Calculated properties

## monoclinic hafnium dioxide, La substituting for Hf complexed with Nb substituting for Hf (LaHf–NbHf), charge +1, spin 1/2, about C1 symmetry, nucleus: Nb with 7 O at 1.87 to 2.27 Å, part of the defect, 4.62 Å from the atom with the most spin
r2SCAN on HSE06 geometries results
remark: transition-metal guests' couplings missed their lab check; in a test radical the isotropic part was over 25% off the all-electron value
A_iso(⁹³Nb): -0.38 MHz
axial part (A∥ − A_iso)/2 of the niobium-93 hyperfine tensor: 0.19 MHz